DFT results

Crystal & Case & Functional & Remark & Result \\
\hline
amorphous form of InGaZnO4 & Zn atom (bonded to 4 O; 2.58 Å from the defect) at an O vacancy holding two H (charge +2; as one H on metal and a hydroxyl; the missing O was bonded to 1 Ga and 3 Zn; nearest metals Zn at 1.8 Å, Zn at 1.9 Å, Zn at 2.7 Å, Ga at 3.1 Å and In at 3.4 Å) & DFT-r2SCAN & such values missed their lab check; a learned potential made the glass & C_Q(⁶⁷Zn) 36.0 MHz; asymmetry parameter η of the electric field gradient tensor 0.44 \\
amorphous In-Zn mixed oxide with a molar In-to-Zn ratio of 1:3 & Zn atom (bonded to 4 O at 1.95 to 2.06 Å), defect-free, quenched sample 2 & HSE06 on r2SCAN geometries & such values missed their lab check; a learned potential made the glass & C_Q(⁶⁷Zn) 23.1 MHz \\